First-principles data

Compound  Case  Functional  Remark  Result
(CH3)3CNH adsorbed on Mo/Si-terminated tetragonal MoSi2(110)  -  optB88-vdW//rev-vdW-DF2  the same calculation in rev-vdW-DF2 missed its lab check  E_form (ref. CH₄(g), NH₃(g), H₂(g)) 1.57 eV
WOCl4 adsorbed on bare TiN(100)  coverage 0.86 per nm², intact  r2SCAN+rVV10  -  minimum Cl-Ti distance between adsorbate Cl and surface Ti 2.43 Å; minimum W-N distance between adsorbate W and surface N 2.14 Å; minimum O-Ti distance between adsorbate O and surface Ti 2.03 Å; largest change in W-Cl bond length on adsorption 0.275 Å; largest change in W-O bond length on adsorption 0.116 Å